{"formula": "Ag2CdGeS4", "sg": "Pmn21", "case": "Ga substituting for Ag, 1 in 8", "xc": "r2SCAN", "substitutional energy [eV]": 0.64}
{"formula": "Sr2CuZn2Sb3", "sg": "P6_3/mmc, #194", "case": "substitutional magnesium on the copper site (Mg_Cu), 1 in 6", "xc": "HSE06", "substitutional energy [eV]": 0.65}
{"formula": "Ca2RuRh3Si4", "sg": "P-4m2, #115", "case": "substitutional cobalt on the rhodium site (Co_Rh) (site 2 of 3), 1 in 12", "xc": "PET-OMat-S (machine-learned potential)", "substitutional energy [eV]": 1.01}
{"formula": "TlSe-type InGaTe2", "sg": "I4/mcm", "case": "C substituting for Ga, 1 in 8", "xc": "HSE06", "substitutional energy [eV]": 5.04}
{"formula": "Ba2MgAg7", "sg": "P-4m2, #115", "case": "substitutional calcium on the magnesium site (Ca_Mg), 1 in 4", "xc": "optPBE-vdW", "remark": "doubtful: it includes the strain energy of another functional's geometry", "substitutional energy [eV]": -0.30}
{"formula": "MoP2", "sg": "Cmc2_1, #36", "case": "substitutional palladium on the molybdenum site (Pd_Mo), 1 in 12", "xc": "r2SCAN-L", "remark": "doubtful: it includes the strain energy of another functional's geometry", "substitutional energy [eV]": 2.19}
{"formula": "Li3SbS4", "sg": "I-42m, #121", "case": "substitutional tungsten on the antimony site (W_Sb), 1 in 8", "xc": "PBEsol", "substitutional energy [eV]": -0.20}
{"formula": "ZrSnTeS3", "case": "substitutional bismuth on the sulfur site (Bi_S) (site 1 of 3) in a sheet, 1 in 18", "xc": "PBEsol", "remark": "doubtful", "substitutional energy [eV]": 2.31}
{"formula": "RhCo8S8", "sg": "I4/mmm, #139", "case": "substitutional zinc on the cobalt site (Zn_Co), 1 in 16", "xc": "optB88-vdW", "remark": "doubtful: it includes the strain energy of another functional's geometry", "substitutional energy [eV]": 1.07}
{"formula": "ordered Hf0.5Zr0.5V2", "sg": "F-43m, #216", "case": "substitutional titanium on the hafnium site (Ti_Hf), 1 in 4", "xc": "LDA", "remark": "doubtful: it includes the strain energy of another functional's geometry", "substitutional energy [eV]": 0.22}
{"formula": "Mg3Cu2Zn2P4", "sg": "P-3m1, #164", "case": "substitutional aluminum on the zinc site (Al_Zn), 1 in 8", "xc": "PBEsol", "substitutional energy [eV]": 0.22}
{"formula": "Ta2Mo2SSe7", "sg": "Pm, #6", "case": "substitutional tellurium on the selenium site (Te_Se) (site 4 of 7), 1 in 14", "xc": "HSE06+D3(BJ)", "substitutional energy [eV]": 0.72}